DFT results

With rev-vdW-DF2, we obtain for MnRu2Sn in R-3m (on the lattice of MnRu2Ga) a magnetic moment per atom of 0.00 μB per atom.
Calculations on V2MoPd in P4/nmm with GGA-PBEsol yield a volume of 14.0 Å^3/atom.
Calculations on LaCaSi4 in P-3m1 (cell parameters taken from SrCaSi4) with r2SCAN meta-GGA yield a mean NN distance of 2.629 angstrom and a mean distance between the lanthanum site and the 6 closest atoms of 3.147 angstrom.
Calculations on H4SnNBr3 in R3 with sX-LDA yield a theoretical E_gap of 1.42 eV.
Calculations on Ta2WCo in Fm-3m with GGA-PBEsol (remark: without LO-TO splitting) yield a highest phonon wavenumber at q = 0 (without LO–TO splitting) of 202 cm⁻¹.
Calculations on NaTe in R3m with HSE06 hybrid DFT yield a theoretical min. direct gap of 0.912 eV.
Calculations on cubic strontium difluoride in Fm-3m (Pnma starting geometry) with RPA@r2SCAN yield a ΔEf of -4.20 eV per atom. In the lab, it shows a formation enthalpy of -1217 kJ/mol (298.15 K).
With DD-r2SCANH, we obtain for aluminium arsenate in I-4 a theoretical min. direct gap of 9.404 eV.